Computed values

We ran RPBE//r2SCAN+rVV10 on the reaction Ru(EtCp)(dmpd) → C14H19Ru* + H* (by C-H scission; Ru(EtCp)(dmpd) = (2,4-dimethylpentadienyl)(ethylcyclopentadienyl)ruthenium) on clean cobalt (0001) surface (0.84 nm² surface unit cell) (remark: r2SCAN+rVV10 missed its lab check on barriers; crowded by its periodic images; the saddle may be that of another motion) and found that its ΔE‡ relative to the separated reactants is 2.01 eV.
When the reaction Ge-H* + Ru(dmbd)(CO)3 → Ge-Ru(CO)3(dmbd·H)* (Ru(dmbd)(CO)3 = tricarbonyl(2,3-dimethylbutadiene)ruthenium) on Si₀.₅Ge₀.₅(100)-2×1 surface with one hydrogen atom bonded to each end of every dimer (surface cell area 1.22 nm², p = 10 Pa) is calculated with transition-state theory on HSE06-D3(BJ)//r2SCAN+rVV10 (remark: r2SCAN+rVV10 missed its lab check on sticking probabilities; one random arrangement of the alloy; the saddle may be that of another motion), the Arrhenius activation energy of the surface reaction starting from the adsorbed state at 250 °C is 1.35 eV, the log10 of the first-order rate constant for reaction of the adsorbed species, in s⁻¹, at 250 °C is -0.6, the common logarithm of the rate coefficient for the reverse process (per second) at 250 °C is -0.3 and the log10(forward TOF / s⁻¹) at 250 °C, without the back reaction is -8.6.
When the reaction Ru(tmm)(CO)3 → Ru(tmm)(CO)2* + CO* (Ru(tmm)(CO)3 = tricarbonyl(trimethylenemethane)ruthenium) at a full inhibitor layer of butanoic acid (bound by nPrCOOH → C4H7O2* + ½ H2; 6.1 per nm²), less one molecule per cell, on clean copper (111) surface (surface cell area 1.48 nm², p = 10 Pa) is calculated with transition-state theory on rev-vdW-DF2//r2SCAN+rVV10 (remark: not checked against measurements; an unconfirmed saddle; the inhibitors move aside, over an unknown barrier; the product can fall back, so it assumes a further step that takes 1 s; with estimated vibrations), the log10 of the net turnover frequency in s⁻¹ at 150 °C, neglecting competing reactions is -38.8, the log10 of the net turnover frequency in s⁻¹ at 250 °C, neglecting competing reactions is -33.9 and the log10 of the net turnover frequency in s⁻¹ at 350 °C, neglecting competing reactions is -30.6.
When the reaction O-H* + Ir(acac)3 → O-Ir(acac)2* + Hacac (Ir(acac)3 = tris(acetylacetonato)iridium) at a full inhibitor layer of (dimethylamino)trimethylsilane (bound by SiMe3(NMe2) + H* → SiC3H9* + C2H7N; 2.8 per nm²), less one molecule per cell, on a-SiO₂ with an OH site density of 4.1 sites/nm² (surface cell area 1.45 nm², p = 10 Pa) is calculated with transition-state theory on HSE06-D3(BJ)//r2SCAN+rVV10 (remark: not checked against measurements; from a constrained structure, not a true saddle; one patch of a glass that a learned potential made; the slab has a lower form; the top may be a constrained point on the way into the layer; with estimated vibrations), the Arrhenius activation energy of the surface reaction starting from the adsorbed state at 250 °C is 1.64 eV, the log10 of the first-order rate constant for reaction of the adsorbed species, in s⁻¹, at 250 °C is -5.3, the common logarithm of the rate coefficient for the reverse process (per second) at 250 °C is 10.5 and the log10 of the probability of reaction per gas-surface collision at 250 °C is -16.6.
We ran optB88-vdW//r2SCAN+rVV10 on the reaction N-H* + MoOCl4 → N-MoOCl3* + HCl on NH₂/H-terminated Si(100)-(2×1) (one of each per dimer, all NH₂ on the same side of the dimer row) (1.18 nm² surface unit cell) (remark: not checked against measurements; the adsorbed by-product has given its proton to another atom) and found that its reaction energy with the products still adsorbed, referenced to the separated reactants is -1.65 eV and its desorption energy of the gaseous by-product is 1.18 eV.
We ran transition-state theory on optB88-vdW//r2SCAN+rVV10 on the reaction [C4H3S]* + Mo(CO)6 → [C4H3S]Mo(CO)5* + CO at a full inhibitor layer of thiophene (bound by thiophene → C4H3S* + ½ H2; 3.9 per nm²) on clean TiN(100) (surface cell area 1.78 nm², p = 10 Pa) (remark: not checked against measurements; with estimated vibrations) and found that its log10 of the probability of reaction per gas-surface collision at 250 °C is -11.2.
When the reaction O-H* + Hf(NMe2)4 → O-Hf(NMe2)3* + HNMe2 (Hf(NMe2)4 = tetrakis(dimethylamido)hafnium) at a full inhibitor layer of 1-octanethiol (bound by OctSH + OH* → C8H17S* + H2O; 4.2 per nm²), less one molecule per cell, on a-HfO₂ with an OH site density of 6.7 sites/nm² (surface cell area 1.19 nm², p = 10 Pa) is calculated with transition-state theory on optB88-vdW//r2SCAN+rVV10 (remark: not checked against measurements; a surface atom is drawn up, over an unknown barrier; an unconfirmed saddle; one patch of a glass that a learned potential made; the separated products may be too high; with estimated vibrations), the log10 of the net turnover frequency in s⁻¹ at 150 °C, neglecting competing reactions is -13.4, the log10 of the net turnover frequency in s⁻¹ at 250 °C, neglecting competing reactions is -11.8 and the log10 of the net turnover frequency in s⁻¹ at 350 °C, neglecting competing reactions is -10.8.
When the reaction [C4H10O3Si]H* + RuO4 → [C4H10O3Si]ORuO2(OH)* at a full inhibitor layer of butyltrihydroxysilane (bound by Si(nBu)(OH)3 → SiC4H11O3* + ½ H2; 5.1 per nm²) on clean ruthenium (0001) surface (1.57 nm² surface unit cell) is calculated with r2SCAN+rVV10, the reacting H-O distance at the transition state is 1.06 Å, the reacting C-O distance at the transition state is 2.36 Å and the reacting C-H distance at the transition state is 1.63 Å.
When MoCl5 adsorbed on a full inhibitor layer of (dimethylamino)dimethyl(3,3,3-trifluoropropyl)silane (bound by SiMe2(C2H4CF3)(NMe2) + H* → SiC5H10F3* + C2H7N; 1.8 per nm²) on a-Al₂O₃ with an OH site density of 7.2 sites/nm² (1.11 nm² surface unit cell) is calculated with r2SCAN+rVV10 (remark: not checked against measurements; one patch of a glass that a learned potential made; the slab has a lower form), the adsorption energy of the intact molecule, negative when bound is -0.85 eV.
When the reaction MoO2Cl2 → MoO2Cl* + Cl* at a full inhibitor layer of 3-hexyne (bound by hexyne + H* → C6H11*; 2.8 per nm²) on wurtzite CoO(0001) with 5.7 bridging OH per nm² (a model of native cobalt oxide) (1.40 nm² surface unit cell) is calculated with HSE06-D3(BJ)//r2SCAN+rVV10 (remark: not checked against measurements; other bonds change too), the reaction energy with the products still adsorbed, referenced to the separated reactants is -1.44 eV.
We ran transition-state theory on rev-vdW-DF2//r2SCAN+rVV10 on (2,4-dimethylpentadienyl)(ethylcyclopentadienyl)ruthenium adsorbed on amorphous WO3 with 4.1 OH per nm² (a model of tungsten's native oxide) (1.46 nm² cell) (remark: not checked against measurements; one patch of a glass that a learned potential made) and found that its E_a(molecular desorption, 250 °C) in the Arrhenius rate law is 0.78 eV, its log10(k_des/s⁻¹) for molecular desorption at 150 °C is 9.0, its log10(k_des/s⁻¹) for molecular desorption at 250 °C is 10.8, its log10(k_des/s⁻¹) for molecular desorption at 350 °C is 12.0 and its log10(k_des/s⁻¹) for molecular desorption at 450 °C is 12.9.
When the reaction HfCp2Cl2 → Hf(C5H5)2Cl* + Cl* (HfCp2Cl2 = dichlorobis(cyclopentadienyl)hafnium) at a full inhibitor layer of butanethiol (bound by BuSH → C4H9S* + ½ H2; 6.1 per nm²), less one molecule per cell, on clean tungsten (110) surface (1.48 nm² surface unit cell) is calculated with rev-vdW-DF2//r2SCAN+rVV10 (remark: not checked against measurements; a product has no bond to the surface, and might desorb; the reference layer relaxed to a lower form), the reaction energy with the products still adsorbed, referenced to the separated reactants is 0.71 eV.
We ran optB88-vdW//r2SCAN+rVV10 on the reaction O-H* + Ru(C6H6)(chd) → O-Ru(C6H6)(chd·H)* (Ru(C6H6)(chd) = (benzene)(1,3-cyclohexadiene)ruthenium) on hydroxylated m-ZrO₂(1̄11) surface (4.5 bridging OH/nm²) (1.33 nm² surface unit cell) (remark: not checked against measurements) and found that its reaction energy with the products still adsorbed, referenced to the separated reactants is -0.19 eV.
When the reaction C8H18O3P* + H* → C8H18 + HO3P* at a full inhibitor layer of octylphosphonic acid (bound by OctPO3H2 + NH2* → PC8H18O3* + NH3; 4.3 per nm²) on amorphous Si₃N₄ with 4.3 NH₂ and 4.3 NH per 100 Å² of surface (1.16 nm² surface unit cell) is calculated with transition-state theory on HSE06-D3(BJ)//r2SCAN+rVV10 (remark: r2SCAN+rVV10 missed its lab check on layers' densities and losses; its edge-sharing tetrahedra may be unusually reactive; one patch of a glass that a learned potential made; other bonds change too; the slab has a lower form), the common logarithm of the rate coefficient for the reverse process (per second) at 250 °C is 10.7.
When the reaction [C4H12NSi]* + Ru(tmm)(CO)3 → [C4H12NSi]Ru(tmm)(CO)2* + CO (Ru(tmm)(CO)3 = tricarbonyl(trimethylenemethane)ruthenium) at a full inhibitor layer of bis(dimethylamino)dimethylsilane (bound by SiMe2(NMe2)2 + H* → SiC4H12N* + C2H7N; 2.0 per nm²), less one molecule per cell, on model native oxide of Mo: a-MoO₃, 4.1 OH nm⁻² (surface cell area 1.46 nm², p = 10 Pa) is calculated with transition-state theory on optB88-vdW//r2SCAN+rVV10 (remark: not checked against measurements; from a constrained structure, not a true saddle; its electronic state is in doubt; one patch of a glass that a learned potential made; with estimated vibrations), the log10 of the net turnover frequency in s⁻¹ at 150 °C, neglecting competing reactions is -10.0, the log10 of the net turnover frequency in s⁻¹ at 250 °C, neglecting competing reactions is -8.3 and the log10 of the net turnover frequency in s⁻¹ at 350 °C, neglecting competing reactions is -7.2.
When (1-ethyl-1,4-cyclohexadiene)(ethylbenzene)ruthenium adsorbed on a-Si₂N₂O (NH₂: 1.7 nm⁻², OH: 3.4 nm⁻², NH: 3.4 nm⁻²) (1.18 nm² surface unit cell) is calculated with r2SCAN+rVV10 (remark: not checked against measurements; one patch of a glass that a learned potential made; the slab has a lower form), the adsorption energy of the intact molecule, negative when bound is -0.98 eV.
When the reaction [C4H9S]* + InCp → C5H5* + [C4H9S]In (InCp = (cyclopentadienyl)indium) at a full inhibitor layer of butanethiol (bound by BuSH → C4H9S* + ½ H2; 5.9 per nm²), less one molecule per cell, on bare Mo(110) (1.54 nm² cell) is calculated with rev-vdW-DF2//r2SCAN+rVV10 (remark: not checked against measurements), the reaction energy from the separated reactants to the separated products is 1.95 eV.
When the reaction Mo(CO)6 → Mo(CO)5* + CO on hydroxylated wurtzite ZnO(0001) (5.6 bridging OH/nm²) (1.08 nm² surface unit cell) is calculated with HSE06-D3(BJ)//r2SCAN+rVV10 (remark: r2SCAN+rVV10 missed its lab check on barriers; the polar slab has an unscreened field), the barrier height measured from the adsorbed state is 0.96 eV and the ΔE‡ relative to the separated reactants is 0.34 eV.
We ran transition-state theory on rev-vdW-DF2//r2SCAN+rVV10 on the reaction C5H14NSi* → CH2* + C4H12NSi* at a full inhibitor layer of (dimethylamino)trimethylsilane (bound by SiMe3(NMe2) → SiC5H14N* + ½ H2; 2.0 per nm²) on clean rhodium (111) surface (0.99 nm² surface unit cell) (remark: r2SCAN+rVV10 missed its lab check on layers' densities and losses; its electronic state is in doubt; r2SCAN+rVV10's magnetism here may be an artefact; with estimated vibrations) and found that its activation energy of the forward reaction from the local Arrhenius slope at 250 °C is 0.20 eV, its log10(k_f/s⁻¹) at 250 °C is 11.0 and its log10(forward TOF / s⁻¹) at 250 °C, without the back reaction is 11.0.